r2SCAN gives tetragonal SrIrSi₃ (strontium iridium silicide) (I4mm) a total magnetic moment per atom of 0.00 μ_B/atom. r2SCAN predicts that orthorhombic CuMnO₃ (copper manganese oxide) (Cmmm) has a formation enthalpy of -1.49 eV per atom. r2SCAN predicts that tetragonal intermetallic Y₂Bi (I4/mmm) has a spin polarization of the current (negative for minority spin) of 31 %. PBE gives La2MgFeO6 (P21/c) a total magnetic moment per atom of 0.40 μ_B/atom. r2SCAN+rVV10 predicts that scheelite-type BaMoO₄ (I4₁/a) has a shear modulus of 26 GPa and a Young's modulus of 70 GPa. PBE gives monoclinic La₂ZrO₅ (lanthanum zirconium oxide) (C2/m) a total magnetic moment per atom of 0.00 μ_B/atom. r2SCAN+U gives orthorhombic MnCrO₄ (manganese chromium oxide) (Cmmm) a ρ_calc of 5.03 g cm⁻³ and an E_hull (compound itself excluded from the hull) of 19 meV per atom. HSE06 gives tetragonal Ag₂SrSiS₄ (I4̄2m) a mean atomic volume of 22.2 Å³ per atom. r2SCAN predicts that orthorhombic perovskite CaTiO₃ has a formation enthalpy of -3.45 eV per atom. In experiments on it, the formation enthalpy is -1660.6 kJ/mol (298 K). r2SCAN predicts that tetragonal Fe₂CoB₂ (iron cobalt boride) (P4/mbm) has a mean atomic volume of 8.7 Å³ per atom. r2SCAN gives hexagonal Nd₃MnAlS₇ (neodymium manganese aluminum sulfide) (P6₃) a formation enthalpy of -1.97 eV per atom. PBE gives orthorhombic Rb₂CuVS₄ (rubidium copper vanadium sulfide) (Fddd) a computed smallest direct gap of 1.51 eV. r2SCAN gives Cd3P2 (P-3m1) (no spin) a formation enthalpy of -0.06 eV per atom. As measured, Cd3P2 (P42/nmc) has a formation enthalpy of -24 kcal/mol. r2SCAN+rVV10 gives CsRbSnI6 (P-4n2) a mean atomic volume of 42.7 Å³ per atom. r2SCAN gives orthorhombic CaO₂ (calcium oxide) (Cmce) a ρ_calc of 3.18 g cm⁻³ and a crystal binding energy relative to isolated atoms of 4.72 eV per atom. Measurements on CaO2 (I4/mmm) find a density of 3.23 g/cm³. r2SCAN predicts that orthorhombic intermetallic YPtAl (Pnma) has a shear modulus of 37 GPa and a Young's modulus of 101 GPa.